DFT results

Q: What does r2SCAN+U give for CoSr2Ge2O7 (P-421m)?
A: The vibrational free energy (50 K) is 63 meV/atom, the vibrational free energy (100 K) is 61 meV/atom, the vibrational free energy (200 K) is 49 meV/atom, the vibrational free energy (298 K) is 29 meV/atom, the vibrational free energy (600 K) is -69 meV/atom and the vibrational free energy (1000 K) is -254 meV/atom.

Task: estimate the r2SCAN+U result for orthorhombic perovskite FeSmO3 (absolute temperature 600 K).
Answer: frequency below which heat is carried (50%) 66 cm-1 and frequency below which heat is carried (90%) 254 cm-1

Q: What does r2SCAN give for BiCu2O6P (Pnma)?
A: The rms displacement at 298 K (P, a) is 0.070 Å, the rms displacement at 298 K (P, b) is 0.066 Å, the rms displacement at 298 K (P, c) is 0.073 Å, the rms displacement at 298 K (O, a) is 0.101 Å, the rms displacement at 298 K (O, b) is 0.094 Å and the rms displacement at 298 K (O, c) is 0.089 Å.

Task: estimate the r2SCAN result for Na3VOS3 (Cmc21).
Answer: elastic constant (C11) 60.5 GPa, elastic constant (C12) 17.7 GPa, elastic constant (C13) 19.1 GPa, elastic constant (C22) 53.3 GPa, elastic constant (C23) 17.0 GPa and elastic constant (C33) 51.4 GPa

Q: What does r2SCAN+U give for MnAsO4·H2O (C2/c) (absolute temperature 300 K)?
A: The frequency below which heat is carried (50%) is 70 cm-1 and the frequency below which heat is carried (90%) is 182 cm-1.

Task: estimate the r2SCAN result for Y3RhO6 (R-3) (at 600 K).
Answer: median free path (heat carriers) 38 nm, median speed (heat carriers) 3.1 km/s and median lifetime (heat carriers) 11 ps

Q: What does r2SCAN give for silver platinum fluoride (Ag3PtF7) (Cm)?
A: The mean phonon frequency (Ag) is 85 cm-1, the mean phonon frequency (Pt) is 188 cm-1 and the mean phonon frequency (F) is 291 cm-1.

Q: What does r2SCAN give for intermetallic PrAu3Al7 (R-3c)?
A: The plasma energy is 3.6 eV, the root mean square Fermi speed is 0.72 ×10⁶ m/s, the states of both spins at Fermi level is 0.18 per eV per atom, the electron phonon coupling lambda is 0.19, the transport electron phonon coupling is 0.20 and the phonon energy below which half of the transport coupling lies is 18 meV.

Q: What does r2SCAN+rVV10 give for thallium gallium telluride (TlGaTe2) (I4/mcm) (absolute temperature 300 K)?
A: The median free path (heat carriers) is 4.2 nm, the median speed (heat carriers) is 1.3 km/s and the median lifetime (heat carriers) is 3.5 ps.

Q: What does r2SCAN + SOC give for valence-band holes in osmium telluride (OsTe2) (Pnnm) (remark: The undoped crystal's own electrons and holes change the coefficient by 10 μV/K or more up to 10¹⁹ per cm³ at 900 K, and the second set's often at heavier doping and lower temperature too. Those values hang on the gap, and on giving electrons and holes the same relaxation time. r2SCAN usually makes a gap too narrow. HSE06 gives these bands a gap of 1.07 eV)?
A: The Seebeck coefficient at 600 K (doping 1e+18 per cm³) is 595 μV/K, the Seebeck coefficient at 600 K (doping 1e+19 per cm³) is 406 μV/K, the Seebeck coefficient at 600 K (doping 1e+20 per cm³) is 231 μV/K and the Seebeck coefficient at 600 K (doping 1e+21 per cm³) is 126 μV/K.

Q: What does r2SCAN give for zirconium tungsten molybdenum oxide (ZrWMoO8) (P3m1) (remark: signs depend on the cell's orientation)?
A: The second-harmonic coefficient (d33) is 0.65 pm/V, the second-harmonic coefficient (d22) is -0.29 pm/V and the second-harmonic coefficient (d31) is 0.01 pm/V.

Q: What does r2SCAN+rVV10 give for NbSe3 (P21/m) (at 300 K) (remark: metallic, and in good metals electrons carry most of the heat; the lattice part leaves out scattering by electrons, so may be too high)?
A: The electronic thermal conductivity by Wiedemann Franz at 300 K (PBEsol) is 2.9 W/(m K), the lattice thermal conductivity within one 100 nm grain (a) is 0.53 W/(m K), the lattice thermal conductivity within one 100 nm grain (b) is 5.8 W/(m K) and the lattice thermal conductivity within one 100 nm grain (c) is 0.98 W/(m K).